{"compound": "Al₂TiVO₆", "space_group": "P1", "method": "r2SCAN+U", "magnetic moment per atom [μB/atom]": 0.3}
{"compound": "LiMnCrF6", "space_group": "P-421m", "experimental value": "LiMnCrF6 (phase not stated): saturation moment per atom 0.456 μB (4.2 K)", "method": "r2SCAN+U", "magnetic moment per atom [μB/atom]": 0.0}
{"compound": "rubidium hydroxide", "space_group": "P2₁/m", "method": "r2SCAN", "magnetic moment per atom [μB/atom]": 0.0}
{"compound": "YFeNi", "space_group": "Imma", "method": "r2SCAN", "magnetic moment per atom [μB/atom]": 0.8}
{"compound": "ScIrSi", "space_group": "P2₁3", "method": "PBE", "magnetic moment per atom [μB/atom]": 0.0}
{"compound": "tin dioxide", "space_group": "Cm", "method": "HSE06", "magnetic moment per atom [μB/atom]": 0.0}
{"compound": "CsCoMnO₄", "space_group": "R3", "method": "r2SCAN+U", "magnetic moment per atom [μB/atom]": 0.0}
{"compound": "ScTiNb₂CN₃", "space_group": "P3m1", "method": "r2SCAN", "magnetic moment per atom [μB/atom]": 0.0}
{"compound": "EuZrN₂", "space_group": "Fd3̄m", "method": "r2SCAN", "magnetic moment per atom [μB/atom]": 1.7}
{"compound": "lithium metaborate", "space_group": "Cmc2₁", "method": "r2SCAN", "magnetic moment per atom [μB/atom]": 0.0}
{"compound": "MgIrPdAl", "space_group": "F4̄3m", "method": "PBE", "magnetic moment per atom [μB/atom]": 0.0}
{"compound": "RhPd2H5", "space_group": "P3m1", "method": "r2SCAN", "magnetic moment per atom [μB/atom]": 0.0}
{"compound": "GdMoB₂", "space_group": "Pnma", "method": "r2SCAN", "magnetic moment per atom [μB/atom]": 1.8}
{"compound": "NaGaS₂", "space_group": "I4̄2d", "method": "r2SCAN+rVV10", "magnetic moment per atom [μB/atom]": 0.0}
{"compound": "LiAlSi2O6", "space_group": "P1", "method": "r2SCAN+D4", "magnetic moment per atom [μB/atom]": 0.0}
{"compound": "Cu₂SeS₄", "space_group": "C2", "method": "PBE", "magnetic moment per atom [μB/atom]": 0.0}
{"compound": "HgPt(CN)₂", "space_group": "Immm", "method": "r2SCAN+D4", "magnetic moment per atom [μB/atom]": 0.0}
{"compound": "HfRhSi", "space_group": "Pnma", "method": "PBE", "magnetic moment per atom [μB/atom]": 0.0}
{"compound": "LaMg", "space_group": "Fd3̄m", "method": "r2SCAN", "magnetic moment per atom [μB/atom]": 0.5}
{"compound": "PrMg5Pt2", "space_group": "Immm", "method": "PBEsol", "remark": "4f moments left out", "magnetic moment per atom [μB/atom]": 0.0}
{"compound": "CsLaF4", "space_group": "P4/mmm", "method": "r2SCAN+rVV10", "magnetic moment per atom [μB/atom]": 0.0}
{"compound": "K3NaPt2As4", "space_group": "P-1", "method": "r2SCAN+rVV10", "magnetic moment per atom [μB/atom]": 0.0}
{"compound": "ordered In₀.₂₅Ga₀.₅Al₀.₂₅Sb", "space_group": "I4̄", "method": "r2SCAN", "magnetic moment per atom [μB/atom]": 0.0}
{"compound": "VCr", "space_group": "Cmmm", "method": "r2SCAN", "magnetic moment per atom [μB/atom]": 0.0}